Calculated properties

The S_O-V_Si complex in α-quartz SiO₂ (charge +1, spin 1/2, about C1 symmetry, nucleus: S with 2 O at 1.57 to 1.59 Å, part of the defect and with the most spin) was studied in HSE06 (remark: this charge is never the stable one; the isotropic part lacks core polarization), where its ³³S Fermi contact hyperfine coupling equals 104 MHz and its anisotropic ³³S hyperfine parameter b (A∥ = a + 2b) equals 68.0 MHz.

Within r2SCAN on HSE06 geometries, S on O's site next to Si on Hf's site in monoclinic HfO2 (P21/c) (charge +1, spin 1/2, on the O site with 4 Hf at a mean 2.20 Å, about C1 symmetry, nucleus: S with 1 Si at 2.18 Å, 1 O at 2.35 Å and 3 Hf at 2.57 to 2.76 Å, part of the defect and with the most spin) (remark: this charge is never the stable one; the isotropic part lacks core polarization) is found to have a ³³S Fermi contact hyperfine coupling of 52.8 MHz and an anisotropic ³³S hyperfine parameter b (A∥ = a + 2b) of 49.7 MHz.

The Li_Al-S_N complex in 2H-AlN (charge 0, spin 1/2, about Cs symmetry, nucleus: S with 1 Li at 2.17 Å and 3 Al at 2.19 to 2.26 Å, part of the defect, 3.12 Å from the atom with the most spin) was studied in PBEsol on HSE06 geometries (remark: the isotropic part lacks core polarization), where its ³³S Fermi contact hyperfine coupling equals 5.00 MHz and its anisotropic ³³S hyperfine parameter b (A∥ = a + 2b) equals 4.69 MHz.

S on C's site next to S on C's site in C (Fd-3m) (charge -1, spin 1/2, about Cs symmetry, nucleus: S with 5 C at 1.79 to 1.92 Å and 1 S at 2.35 Å, part of the defect, 2.35 Å from the atom with the most spin) was studied in DD-PBE0 on HSE06 geometries (remark: the isotropic part lacks core polarization), where its ³³S Fermi contact hyperfine coupling equals 97.5 MHz and its anisotropic ³³S hyperfine parameter b (A∥ = a + 2b) equals 3.13 MHz.

Within PBEsol on HSE06 geometries, a sulfur dopant on a carbon site next to a vanadium dopant on a silicon site in 4H-SiC (4H polytype, charge 0, spin 3/2, on the quasi-cubic site of C and the quasi-cubic site of Si, about Cs symmetry, nucleus: S with 3 Si at 2.17 Å and 1 V at 2.30 Å, part of the defect, 2.3 Å from the atom with the most spin) (remark: the isotropic part lacks core polarization) is found to have a ³³S Fermi contact hyperfine coupling of -7.12 MHz and an anisotropic ³³S hyperfine parameter b (A∥ = a + 2b) of -0.26 MHz.

Within DD-PBE0 on HSE06 geometries, the S_N-V_N complex in zincblende BN (charge +1, spin 1/2, about Cs symmetry, nucleus: S with 4 B at 1.79 to 1.87 Å, part of the defect, 2.95 Å from the atom with the most spin) (remark: a lower, rearranged state exists; the isotropic part lacks core polarization) is found to have a ³³S Fermi contact hyperfine coupling of 8.86 MHz and an anisotropic ³³S hyperfine parameter b (A∥ = a + 2b) of 2.11 MHz.

Within HSE06, Na on Zn's site next to S on O's site in wurtzite ZnO (P63mc) (charge 0, spin 1/2, about C3v symmetry, nucleus: S with 3 Zn at 2.28 Å and 1 Na at 2.60 Å, part of the defect and with the most spin) (remark: this charge is never the stable one; the isotropic part lacks core polarization) is found to have a ³³S Fermi contact hyperfine coupling of 12.9 MHz and an anisotropic ³³S hyperfine parameter b (A∥ = a + 2b) of 65.7 MHz.

Within HSE06, the As_Si-S_Si complex in Si-I (charge 0, spin 1/2, about Cs symmetry, nucleus: S with 3 Si at 2.28 to 2.31 Å, part of the defect, 2.3 Å from the atom with the most spin) (remark: the cell is far too small for this state; the isotropic part lacks core polarization) is found to have a ³³S Fermi contact hyperfine coupling of 161 MHz and an anisotropic ³³S hyperfine parameter b (A∥ = a + 2b) of 1.81 MHz.